First-principles data

Calculations on the (100) surface of BSbO4 (#82) (4.8 Å thick film) with r²SCAN yield a specific surface energy of 1.2 J/m2.
Calculations on the (100) surface of ordered Ga0.4Al0.6Sb (#5) (4.8 Å thick film) with PET-MAD-S 1.6 (machine-learned potential) yield a specific surface energy of 1.0 J/m2.